Computed values

an isolated pair of neutral K and Ge atoms (lowest electronic state found, relative to the separate atoms) was studied in scalar-relativistic PBE0 (remark: not checked against measurements), where its two-body interaction energy at 0.2 Å separation equals 11233.4 eV, its two-body interaction energy at 0.25 Å separation equals 6861.2 eV, its two-body interaction energy at 0.3 Å separation equals 4434.5 eV, its two-body interaction energy at 0.35 Å separation equals 3025.6 eV, its two-body interaction energy at 0.4 Å separation equals 2164.4 eV and its two-body interaction energy at 0.45 Å separation equals 1590.8 eV.
A nitrogen interstitial defect (N(i)) in wurtzite zinc(II) oxide (charge +2, spin 1/2, about Cs symmetry, nucleus: O with 1 N at 1.33 Å and 3 Zn at 2.15 to 2.20 Å, 1.33 Å from the atom with the most spin) was studied in HSE06 hybrid DFT (remark: this charge is never the stable one), where its a_iso(¹⁷O) equals -19.7 MHz, its oxygen-17 anisotropic hyperfine constant b, defined by A∥ = a + 2b equals -30.7 MHz, its quadrupolar coupling constant χ of oxygen-17 equals -11.3 MHz, its ηQ equals 0.35, its Voronoi spin population of the atom equals 0.158 electrons and its integrated s spin density inside the atomic PAW sphere equals 0.003 electrons.
Germanium-site iridium (Ir(Ge)) in ordered Ge0.25Si0.75 [No. 115] (alloy with ordered site occupancies) was studied in HSE06 hybrid DFT (remark: spin-orbit coupling matters here, and is left out; less sure for a partly filled d or f shell; this method missed its lab check), where its (+1/0) defect level above the top of the valence band equals 0.44 eV, its (+1/0) defect level below the bottom of the conduction band equals 0.48 eV, its (0/−1) defect level above the top of the valence band equals 0.76 eV and its (0/−1) defect level below the bottom of the conduction band equals 0.16 eV.
Within r2SCAN meta-GGA, an O atom (bonded to 3 In; 3.74 Å from the defect) at interstitial H (charge -1; as a hydroxyl; nearest metals In at 2.4 Å, In at 2.5 Å, In at 2.6 Å, In at 2.8 Å and In at 3.1 Å) in non-crystalline In2O3 (remark: such values missed their lab check; a learned potential made the glass; the structure isn't a minimum in HSE06; metals trap two of the electrons, and in HSE06 such forms are almost never as stable as charge +1; includes a lasting rearrangement of the glass) is found to have an electric quadrupole coupling constant C_Q of the O-17 nucleus of 3.72 MHz and an asymmetry parameter η of the electric field gradient tensor of 0.30.